Simulation summary

Hf3Zr3AuSb2 in P31m, Bi substituting for Sb, 1 in 6 | LDA (remark: doubtful: it includes the strain energy of another functional's geometry) | substitution energy 0.99 eV
cubic rhenium(VI) oxide in Pm-3m, P substitutional on O (P_O), 1 in 24 | r2SCAN (remark: doubtful) | substitution energy 4.84 eV
rhombohedral Ga7P3As4 in R3, Se substitutional on As (Se_As) (site 2 of 2), 1 in 8 | LDA (remark: doubtful: it includes the strain energy of another functional's geometry) | substitution energy 0.47 eV
triclinic Sn3S3Se2Te in P1, I substitutional on Te (I_Te), 1 in 4 | PET-OMat-S+D3(BJ) (machine-learned potential) | substitution energy -0.95 eV
Ga3AlSb4 in Amm2, As substituting for Sb (next to 4 Ga), 1 in 16 | PBEsol | substitution energy -0.20 eV
monoclinic InGa3P3As in Cm, Si substitutional on P (Si_P) (site 2 of 4), 1 in 12 | PBEsol (remark: doubtful: it relaxed to a cell whose proportions differ from the given one's by over 8%) | substitution energy 1.60 eV
tetragonal Sr3Ir4Ga4 in I-42m, Sn substitutional on Ga (Sn_Ga), 1 in 12 | PBEsol | substitution energy 0.16 eV
monoclinic zinc tungsten oxide, As substitutional on W (As_W), 1 in 4 | r2SCAN (remark: doubtful) | substitution energy 6.43 eV
tetragonal ZnNi2Se4 in I41/amd, Ga substitutional on Zn (Ga_Zn), 1 in 4 | r2SCAN+SOC (remark: doubtful: it includes the strain energy of another functional's geometry) | substitution energy 0.03 eV
tetragonal WPtAl in I-4m2, Ge substitutional on Al (Ge_Al) (next to 6 Pt and 6 W), 1 in 8 | r2SCAN | substitution energy 1.06 eV
rhombohedral ordered Ge0.0625Si0.9375 in R3, P substitutional on Si (P_Si) (site 5 of 7), 1 in 30 | HSE06 (remark: doubtful: it includes the strain energy of another functional's geometry) | substitution energy 0.05 eV
triclinic Mg2Pb4S3Se3 in P1, Cl substitutional on S (Cl_S) (site 2 of 3), 1 in 6 | PET-OMat-S (machine-learned potential) | substitution energy -0.51 eV
bridgmanite (magnesium metasilicate), S substitutional on O (S_O) (4-fold site), 1 in 24 | LDA (remark: doubtful: it includes the strain energy of another functional's geometry) | substitution energy 6.72 eV
hexagonal molybdenum mononitride in P63/mmc, As substitutional on Mo (As_Mo) (site 1 of 2), 1 in 16 | r2SCAN+SOC (remark: doubtful: it includes the strain energy of another functional's geometry) | substitution energy 3.58 eV
Ta2GaC MAX phase, Si substitutional on C (Si_C), 1 in 8 | PBEsol | substitution energy 3.93 eV
cubic MgYAu2 in Fm-3m, In substitutional on Au (In_Au), 1 in 16 | r2SCAN+rVV10 | substitution energy 0.68 eV